{"compound": "tetragonal polymorph of Hf0.5Zr0.5O2 (P42/nmc) with 12.5% of its cation sites taken by In and 12.5% by Ta", "system": "stress-free, one quasi-random Hf12Zr12In4Ta4O64 cell", "method": "r2SCAN+rVV10", "CN_eff(Ta)": 5.6, "d_mean(Ta), bond length [angstrom]": 1.996, "CN_eff(O)": 3.1, "d_mean(O), bond length [angstrom]": 2.114}